Computed values

crystal, symmetry, theory, result
V4Co5Bi5, I-4, PET-OMat-S (machine-learned potential), elastic constant C44 42.32 GPa; Hill-averaged Poisson ratio 0.294; polycrystalline longitudinal elastic wave velocity vl 3.986 km s⁻¹; transverse wave speed cT in a polycrystalline solid 2.153 km s⁻¹; ΘD (elastic) 270.4 K
AsS2, P-3m1, HSE06+D3(BJ), electronic DOS in a window of about ±0.2 eV centered on the Fermi energy 0.352 states/eV per atom; average band velocity magnitude at EF 6.264 10⁵ m/s